Simulation summary

neutral Li atom interacting with a neutral Nb atom in vacuum, for the lowest-energy unrestricted determinant found by scalar-relativistic ωB97M-V (remark: unlike r2SCAN's) → difference between the numbers of majority- and minority-spin electrons at 0.5 Å 0.00, difference between the numbers of majority- and minority-spin electrons at 1.3 Å 0.00, difference between the numbers of majority- and minority-spin electrons at 1.4 Å 0.00, difference between the numbers of majority- and minority-spin electrons at 1.5 Å 0.00, difference between the numbers of majority- and minority-spin electrons at 1.6 Å 0.00, difference between the numbers of majority- and minority-spin electrons at 1.8 Å 4